{"compound": "hexagonal Ti3InN2", "space_group": "#194", "method": "r2SCAN", "crystallographic density D_x [g cm⁻³]": 6.256, "mean nearest-neighbour distance [Å]": 2.230, "length of lattice vector a [Å]": 3.052, "c-axis lattice parameter [Å]": 18.85, "avg. NN distance at the In site (12 neighbors) [Å]": 3.015}
{"compound": "tetragonal Mg2CuAlSe4", "space_group": "#121", "system": "+3% (100) biaxial strain", "method": "r2SCAN+D4+SOC", "V/N [Å^3/atom]": 24.0}
{"compound": "RbKNaRhH6", "space_group": "P3m1", "method": "r2SCAN", "crystallographic density D_x [g cm⁻³]": 2.484, "mean nearest-neighbour distance [Å]": 1.961, "length of lattice vector a [Å]": 5.944, "c-axis lattice parameter [Å]": 5.604, "average bond length from K to its 9 closest atoms [Å]": 2.899, "average bond length from Rb to its 9 closest atoms [Å]": 2.962}
{"compound": "Hf3TiN4", "space_group": "I4/mmm", "method": "HSE12s", "V/N [Å^3/atom]": 11.0}
{"compound": "anti-Ruddlesden–Popper Ca4As2O", "system": "with the lattice vectors of Ca4P2O", "method": "DD-RSH-CAM", "calculated direct gap E_g,dir [eV]": 2.364}
{"compound": "rhombohedral Y2Rh3Si", "space_group": "#166", "method": "PBEsol", "lowest optical-branch frequency at the BZ center (negative for an imaginary mode) [cm^-1]": 79.65, "e-ph resistivity at 300 K (I ∥ ab) [micro-ohm cm]": 36.56, "phonon resistivity ρ_ph parallel to c at T = 300 K [micro-ohm cm]": 14.51, "e-ph coupling constant": 0.444, "mean free path of electrons at 300 K [nm]": 6.181}
{"compound": "monoclinic Sn3Ge5", "space_group": "#8", "system": "+1% (001) biaxial strain", "method": "r2SCAN", "V/N [Å^3/atom]": 27.6}
{"compound": "orthorhombic TaMoB2", "space_group": "#38", "method": "OFR2", "formation energy per atom [eV atom⁻¹]": -0.68}